crystal; symmetry; case; method; remark; result
SiC; F-43m; N on C's site at the C core of the 90° Shockley partial, Burgers vector 1/6⟨112⟩, line along ⟨110⟩, glide plane (111), core structure: glide set, with the double-period reconstruction, one defect per 12.3 Å of line; r²SCAN; this method missed its lab check in Si; binding energy to the dislocation in charge state +1 (positive = attractive) 0.46 eV
Si; Fd-3m; interstitial Ar at the 90° Shockley partial, Burgers vector 1/6⟨112⟩, line along ⟨110⟩, glide plane (111), core structure: glide set, with the single-period reconstruction, one defect per 15.4 Å of line; dielectric-dependent r²SCAN hybrid on r²SCAN geometries; "the same calculation in r2SCAN missed its lab check; the clean core has a lower form, which was corrected for"; binding energy to the dislocation in charge state 0 (positive = attractive) 3.07 eV
gallium monoarsenide; F-43m; Be_i at the Ga-terminated core of the 90° Shockley partial, Burgers vector 1/6⟨112⟩, line along ⟨110⟩, glide plane (111), core structure: glide set, with the double-period reconstruction, one defect per 16.0 Å of line; HSE06 on r²SCAN geometries; the same calculation in r2SCAN missed its lab check in Si; binding energy to the dislocation in charge state 0 (positive = attractive) 1.21 eV